Calculated properties

Crystal, Symmetry, Case, Functional, Remark, Result
dangling bond of Ge3≡Ge• type near the Ge(001)/GeO2 interface, -, "1.5 Å into the Ge from interface 2, total charge 0, reaction: Ge• + HF → Ge-F + H", LC-ωPBE + transition-state theory with a kT/h prefactor, "one path at one site in one model; the released atom ends up bonded, not free; more than one step, with one saddle converged; not checked against measurements", log10 of the ZPE-corrected reverse rate constant in s⁻¹ at 125 °C 3.5; log10 of the ZPE-corrected reverse rate constant in s⁻¹ at 400 °C 7.6
zinc-blende BP, F-43m, Sb on P's site, r2SCAN with HSE06 band edges, -, sole stable charge state 0.00 e
reaction (MeCp)* + O* → cyclo[C(CH2)CHCHCHCH]* + OH* on Rh(111), -, -, optB88-vdW//rev-vdW-DF2, "the same calculation in rev-vdW-DF2 missed its lab check; the barrier may be too low, as DFT didn't follow the whole path", reaction barrier referenced to the separately adsorbed reactants 1.11 eV
calcium fluoride (CaF2), #225, "hydrogen at an interstitial site (H_i), energetically preferred configuration in each charge state", r2SCAN, not checked against measurements, "triply degenerate eigenvalue of the elastic dipole tensor (q = -1, E_F = E_v, > 0 for dilatation of the crystal) 4.4 eV"
in-plane Se divacancy in free-standing monolayer 2H-WSe2, -, -, HSE06, not checked against measurements, "energy of formation when neutral, from solid selenium 5.79 eV; ΔE_f, neutral charge state, W-rich conditions 3.85 eV; ΔE_f, neutral charge state, Se-rich conditions 5.79 eV"
vanadium aluminum carbide (V2AlC), #194, "bound H–vacancy pair, with the vacancy on the C site,, H at a site neighboring 6 V", r2SCAN, "rough, from a coarse k-mesh", relaxation volume -2.7 Å3
cobalt disilicide (CoSi2), -, "B step edge (close-packed, triangular microfacet) on the (111) face, C1 (fluorite) structure, non-reconstructed stepped (221) surface, whole Si-Co-Si sandwich outermost, stoichiometric one-layer steps between 10.8 Å terraces, energetically most favourable edge in PBEsol halfway between the chemical potential limits, edge coordination down to 6 at Co", LDA on rescaled PBEsol geometries, the same calculation in r2SCAN+rVV10 missed its lab check, step energy per repeat unit along the edge 687 meV; step formation energy β per unit length 183.8 meV/Å
clean Si(001)-2×1 with its outermost two layers replaced by Ge, -, "reaction SiHCl3(g) → SiHCl2* + Cl* (dissociative adsorption; the two halves go to the two atoms of one dimer) at whichever two nearby dimer atoms give the lowest path (bare Ge and bare Ge), 2.36 nm² supercell", r2SCAN+rVV10, -, "ZPE contribution to the surface reaction barrier E_a, referenced to the adsorbed reactant -0.02 eV; ZPE correction to the transition state energy, referenced to the separated reactants -0.01 eV; change in zero-point energy on adsorption, before reaction 0.01 eV; zero-point vibrational energy (ZPVE) correction to the reaction energy of the product relative to the separated reactants 0.01 eV"
amorphous SiO2 with 4.1 OH/nm², -, "RuO4 adsorbed on a full inhibitor layer of methanesulfonic acid (bound by MeSO3H + OH* → CH3SO3* + H2O; 3.4 per nm²), less one molecule per cell,, surface cell area 1.45 nm²", HSE06-D3(BJ)//r2SCAN+rVV10, not checked against measurements; one patch of a glass that a learned potential made; the slab has a lower form, molecular ΔE_ads (negative for binding) -0.63 eV
amorphous Al2O3 with 7.2 OH/nm², -, "reaction C3H7Cl2Si* + H* → C3H8 + Cl2Si* at a full inhibitor layer of trichloro(propyl)silane (bound by Si(nPr)Cl3 + H* → SiC3H7Cl2* + HCl; 2.7 per nm²), surface cell area 1.11 nm²", optB88-vdW//r2SCAN+rVV10, r2SCAN+rVV10 missed its lab check on layers' densities and losses; one patch of a glass that a learned potential made; the slab has a lower form, "reaction energy ΔE, products in the adsorbed state 2.09 eV; reaction energy to the separated products 2.28 eV; ΔE_des (gaseous product) 0.19 eV"
wurtzite ZnO, P63mc, "Cu on Zn's site, charge 0, spin 1/2, about Cs symmetry, nucleus: O with 1 Cu at 1.89 Å and 3 Zn at 1.99 Å, 1.89 Å from the atom with the most spin", DD-PBE0 on HSE06 geometries, its structure isn't quite that of the measured centre, isotropic ¹⁷O hyperfine constant A_iso -42.0 MHz; ¹⁷O anisotropic hfi parameter (A∥ − a)/2 -18.3 MHz; ¹⁷O NQCC -1.91 MHz; spin density integrated over the atom's Voronoi cell 0.104 electrons
a free-standing (100) film of 8 cation layers cut from polar orthorhombic (Pca21) Hf0.5Zr0.5O2, -, "polar axis c, Hf and Zr in alternate planes, in-plane lattice relaxed, with areas as cut, bare, faces named by its polarization as cut", r2SCAN+rVV10, "not checked against measurements; the film left that phase as it relaxed, and what it became depends on the search", interlayer spacing between cation layers 7 and 8 (numbered from the positively polarized surface) 2.461 Å
amorphous Ga-Zn oxide (Ga:Zn = 1:1), -, "Zn atom (bonded to 3 O; 3.61 Å from the defect) at interstitial H (charge +1; as a hydroxyl; nearest metals Ga at 2.3 Å, Zn at 2.3 Å, Ga at 2.4 Å, Ga at 2.6 Å and Zn at 2.8 Å)", HSE06 on r2SCAN geometries, such values missed their lab check; a learned potential made the glass, ⁶⁷Zn quadrupole coupling C_Q (eQV_zz/h) 43.8 MHz
isolated Ir adatom on Cu(111) under 3% biaxial compressive strain, -, -, transition-state theory on r2SCAN+rVV10, not checked against measurements, k_hop per path along the easiest direction (T = 25 °C) 4.1e+10 s⁻¹; k_hop per path along the easiest direction (T = 100 °C) 8.9e+10 s⁻¹
clean C54-TiSi2(001) slab, -, "surface Ti atom (bonded to H and 7 Si, and to C of the adsorbate; 0.1 Å below the adsorbate-free surface's top heavy atom) beside reacted Ta(NtBu)(NEt2)3 (split into C12H29N3Ta (on Si and Ti) and C4H10N (on Si and Ti)), at a coverage of 0.64/nm²", PBEsol ΔSCF on r2SCAN+rVV10 geometries, "its lab check passed, but had no case like this; the thin slab distorts; the surface is metastable, as it has a lower form; its calibration, in a metal, may not carry over; other products may be lower", Ti 2p3/2 XPS peak position on a Fermi-referenced binding-energy scale calibrated with one measured line 453.59 eV
a-InGaZnO4 (cooling rate 270 K/ps), -, "O atom (bonded to 2 In and 2 Zn; to 1 In and 2 Zn without the defect; 1.89 Å from the defect) at an O vacancy (charge 0; the missing O was bonded to 1 In, 1 Ga and 2 Zn; nearest metals Zn at 1.7 Å, Zn at 1.7 Å, Ga at 1.7 Å, In at 2.4 Å and In at 3.4 Å)", r2SCAN, not checked against measurements; a learned potential made the glass; includes a lasting rearrangement of the glass; with the core hole its sign may differ, "O 1s BE shift (initial state only) vs. mean O BE of the defect-free film 0.10 eV; initial-state contribution to the O 1s binding energy shift, referenced to the same atom with no defect present 0.56 eV"
La2Cu2In, P4/mbm, r2SCAN structure, HSE06, -, G/A (ballistic) across (001) 0.441 ×10¹⁵ S/m²; G/A (ballistic) across (100) 0.335 ×10¹⁵ S/m²; G/A (ballistic) across (110) 0.327 ×10¹⁵ S/m²; G/A (ballistic) across (101) 0.441 ×10¹⁵ S/m²; G/A (ballistic) across (111) 0.435 ×10¹⁵ S/m²
intermediate along the protonolysis pathway TiBr4(g) + N2H4(g) → Ti(NH2NH)Br3(g) + HBr(g), -, "singlet, of the bonds that change in the reaction only the original H-N and the new Ti-N are present", PW6B95-D3(BJ)//ωB97X-D3(BJ), not checked against measurements, "H(298 K) − ΣH(free reactants, 298 K) -1.0 kJ/mol"
ferroelectric Pca21-phase HfO2 with uncompensated V_O (3.12% of O sites), -, "(111) film at -2% biaxial strain, Hf32O62 cell, uniform polarization reversal through the tetragonal structure", r2SCAN+rVV10, not checked against measurements, "ferroelectric switching barrier 69.4 meV per formula unit; ΔE between final and initial polarization states, E_final − E_initial, with dopants kept on their original sites -1.3 meV per formula unit; P_s = ΔP/2 along the c axis 59.6 μC/cm²; out-of-plane component of the spontaneous polarization (P_s) 35.6 μC/cm²"
W, Im-3m, Sc on W's site, PBEsol + defect scattering theory, spin-orbit coupling would change it, "residual resistivity increase per at.% of defects, dilute limit 2.87 μΩ cm per at.%"
amorphous In-Ga oxide (In:Ga = 2:1), -, "O atom (bonded to 2 In and 1 Ga at 1.83 to 2.30 Å), defect-free, quenched sample 1", HSE06 on r2SCAN geometries, such values missed their lab check; a learned potential made the glass, ¹⁷O QCC (C_Q) 5.46 MHz
an O vacancy near the interface of amorphous Al2O3 on amorphous InGa3Zn2O8, -, "0.3 Å into the amorphous InGa3Zn2O8 from interface 1, total charge 0, reaction: the O vacancy + H2 → 2 H on its cations", HISS, one path at one site in one model; the products have a lower arrangement; not checked against measurements, energy change from the isolated neutral site and gaseous H2 to the final state 0.99 eV
isolated Bi atom on substrate-free 1T-ZrS2 single layer with a cross-layer S vacancy pair on nearest-neighbour top and bottom sites, -, activated state for permeation through the membrane, r2SCAN+rVV10, the spin state depends on the k-mesh, "Hirshfeld spin population of Bi, N↑ − N↓ 0.01 μB; total spin moment M_tot 1 μB"
the reaction SiCl3CH3* → CH3* + SiCl3* on Si-terminated PtSi(011) (axes b < a < c), -, -, RPBE//rev-vdW-DF2, -, transition-state energy referenced to the vapour-phase reactant 2.10 eV